Mg3Y2Lu2Co2 (Pm) was studied in DFT (PBEsol), where its calculated band gap equals 0.0 eV.
C6H4Br2O2S (Pc) was studied in r2SCAN+D3(BJ), where its calculated band gap equals 3.2 eV.
Within SG4, In4NP2As (Pm) (-2% biaxial strain in the (100) plane) is found to have a calculated band gap of 0.0 eV.
Zr6FeZn5 intermetallic (Immm) was studied in DFT (LDA), where its calculated band gap equals 0.0 eV.
ZrN (P-62m) was studied in MS0, where its calculated band gap equals 0.0 eV. As measured, ZrN (phase not stated) has a band gap of 0 eV (metallic, no gap).
C13H9BrN2O2Se (P21/c) was studied in HSE06+D3, where its calculated band gap equals 2.4 eV.
Ca2CrAs3 (P-1) was studied in AM05, where its calculated band gap equals 0.0 eV.
ordered Sn0.75Si0.25O2 (I-42m) was studied in hybrid DFT (HSE06), where its calculated band gap equals 3.1 eV.
ZnCd4S4Se (P1) (-1.5% uniaxial strain along [010]) was studied in sX-LDA, where its calculated band gap equals 1.7 eV.
Within LAK, Ti2AuAl intermetallic (I4/mmm) (lattice parameters set to Hf2AuAl values) is found to have a calculated band gap of 0.0 eV.
the manganese rhodium phosphide MnRhP (P-62m) was studied in DFT (LDA), where its calculated band gap equals 0.0 eV.
B2 NiTi was studied in hybrid DFT (HSE06), where its calculated band gap equals 0.0 eV. Measurements on NiTi (Pm-3m) find a band gap of 0 eV (austenite, metallic, no gap).